Simulation summary

cubic HgP4Pb3V (P-43m, no. 215) (pressure: 6 GPa) was studied in GGA-PBEsol, where its atomic volume equals 24.3 Å^3/atom.

Within PET-OMat-S (machine-learned potential), tetragonal GeSiW (I4mm, no. 107) (uniaxial strain ∥ [110]: -1.2%) is found to have an atomic volume of 14.4 Å^3/atom.

Within GGA-PBE, hexagonal P2Se3Ti3 (P-62m, no. 189) is found to have an atomic volume of 18.3 Å^3/atom.

Within DFT-LDA, Cd2PCl (P3m1) is found to have an atomic volume of 25.8 Å^3/atom.